Computed values

SnC (tin carbide) [P4₂/mnm, no. 136], [001] axis strained uniaxially by +0.5% by PBEsol → theoretical band-gap energy 1.00 eV
NiSi₂ (nickel silicide) [P4/mmm, no. 123] by HSE06 → theoretical band-gap energy 0.00 eV
MgCdZn₄S₆ (magnesium cadmium zinc sulfide) [Pmm2, no. 25] by HSE06 → theoretical band-gap energy 3.11 eV
RbAgTe (rubidium silver telluride) [P-6m2, no. 187] by ωB97X → theoretical band-gap energy 5.22 eV
Rb2LiIrCl6 [I4/m] by HSE12s (remark: doubtful) → theoretical band-gap energy 3.33 eV
Sc-Rh-In compound Sc₃RhIn₂ [P4/mmm, no. 123] by HISS → theoretical band-gap energy 0.00 eV
1:2 ordered perovskite Ba₃MgTa₂O₉ by r2SCANh → theoretical band-gap energy 4.75 eV
Ca₃CdF₈ (calcium cadmium fluoride) [Pm-3m, no. 221] by HISS+SOC → theoretical band-gap energy 8.45 eV
Cd₅S₂Se₃ [I-4m2, no. 119] by HISS → theoretical band-gap energy 2.08 eV
MgSc₃O (magnesium scandium oxide) [Pm-3m, no. 221], shear strain of +4.5% between the [110] and [001] directions by PBEsol → theoretical band-gap energy 0.00 eV
BaPb₂V₆O₁₈ (barium lead vanadium oxide) [C2, no. 5], shear strain of +1.5% between the [001] and [010] directions by TPSS → theoretical band-gap energy 2.77 eV
CdZn₄S₃Te₂ [R3m, no. 160] by rMGGAC → theoretical band-gap energy 1.37 eV
2H-BaNiO₃ [P6₃/mmc, no. 194] by HISS+SOC → theoretical band-gap energy 3.98 eV
wurtzite MgTe [P63mc], +3% biaxial strain in the (0001) plane, other dimensions held by HSE06 → theoretical band-gap energy 2.92 eV [experimental value: unstrained MgTe (β, wurtzite, P63mc): band gap 3.49 eV (direct)]
Ba2Ag5BiSe3S3 [Cm] by PBEsol → theoretical band-gap energy 0.95 eV
Zn2TiO4 [Pbam], on the lattice of Zn2HfO4 by HSE06 → theoretical band-gap energy 3.75 eV [experimental value: unstrained Zn2TiO4 (cubic inverse spinel, Fd-3m): optical gap 3.44 eV (direct Tauc plot, phase assigned within multiphase powder, diffuse reflectance Tauc plot)]